a-In–Ga–Zn–O with cation ratio In:Ga:Zn = 2:1:3, Zn atom (bonded to 5 O at 1.94 to 2.50 Å), defect-free, melt-quenched sample 4
functional: LAK on r²SCAN geometries
remark: such values missed their lab check; a learned potential made the glass; the sign means little, as η is near 1
C_Q (e²qQ/h) of ⁶⁷Zn: 18.1 MHz

hydroxylated α-Al2O3(0001) surface with 15.3 bridging OH groups per nm², band of the Mo-O stretch of OH bonded to Mo (one mode per cell) at the reacting site after the step O-MoCl4* + H2O → O-MoCl3(OH)* + HCl (earlier: MoCl5 binds at O-H and loses Cl as HCl), supercell cross-section 1.4 nm²
functional: r²SCAN+rVV10
remark: such values missed their lab check in r2SCAN+rVV10; the product may have lower forms; less sure, as it couples to atoms that were held
harm. freq.: 636 cm⁻¹
harmonic wavenumber with deuterium substituted for hydrogen: 615 cm⁻¹